Calculated properties

compound; symmetry; system; measured; functional; E_f [eV/atom]
Ra₂Pd₂AuTl; Cm; -; -; r2SCAN meta-GGA; -0.50
VAlB; Cmcm; -; -; r2SCAN meta-GGA; -0.58
copper aluminum telluride; P-42m; -; -; r²SCAN+D4; -0.36
K₂Zn₃O₄; C2/c; -; -; r2SCAN meta-GGA; -1.59
CuAcO₂; Pnma; -; -; r²SCAN+rVV10; -2.48
K₂VO₂(PO₄); Pc; -; -; r2SCAN meta-GGA; -2.48
NaPbIO6; P312; -; -; HSE06+D3; -0.73
BeAlB; F-43m; -; -; r2SCAN meta-GGA; -0.09
Na3SnSbO6; P1; -; -; r2SCAN meta-GGA; -1.82
LiPmF₄; I4₁/a; -; -; r2SCAN meta-GGA; -4.04
tripotassium vanadate; Pnma; spin-unpolarized; -; r2SCAN meta-GGA; -2.38
NiHfF₈; C2/m; -; -; r²SCAN+rVV10; -2.72
CoBe₇Al₄; R-3m; -; -; r2SCAN meta-GGA; -0.13
K₂Li₃InO₄; Ibam; -; -; r2SCAN meta-GGA; -1.74
Ru2AuAl3; P4/mmm; -; -; r2SCAN meta-GGA; -0.69
orthorhombic nickel monogermanide; Pnma; -; -; DFT (PBEsol); -0.37
CuBeBr₃; C2/m; -; -; r²SCAN+rVV10; -0.79
CeOs₃; Pm-3m; -; -; DFT (PBE); 0.28
Y₄MgNi₄; Immm; -; -; r2SCAN meta-GGA; -0.35
LaIrP; P2₁3; -; -; r2SCAN meta-GGA; -1.36
B2 HfIr; Pm-3m; -; HfIr (phase not stated): formation enthalpy = -196.1 kJ/mol, or -1.016 eV/atom (crystal structure not reported); DFT (PBE); -0.85
palmierite-type strontium orthovanadate; -; -; -; r2SCAN meta-GGA; -3.14
LaRhH; Cmcm; -; -; r²SCAN+rVV10; -0.70
Heusler Cu2ZrAl; Fm-3m; -; -; r2SCAN meta-GGA; -0.39
C15 LaPt₂; Fd-3m; -; -; r2SCAN meta-GGA; -1.16
Hg₂AlTaO₆; R-3; -; -; r²SCAN+rVV10; -2.08
CaRu₃C; Pm-3m; -; -; r2SCAN meta-GGA; 0.16
Cs₂Li₃InO₄; P4₂/nnm; -; -; r2SCAN meta-GGA; -1.73
Na3RhF6; P21/c; -; -; r²SCAN+rVV10; -2.60
LuZrTe; P4/nmm; -; -; r²SCAN+rVV10; -0.85
Nd2AlO3N; I4mm; -; -; r2SCAN meta-GGA; -3.04
Ba₅Al₄Si₄H₆; R3m; -; -; r²SCAN+rVV10; -0.57